DFT results

CuPt-ordered Ga0.5Al0.5As, -1.5% [0001] uniaxial strain | PBE | mean transverse strain 0.298 %
ScInN2 (P4/mmm), +2% uniaxial strain along [001] | PBEsol | mean transverse strain -0.512 %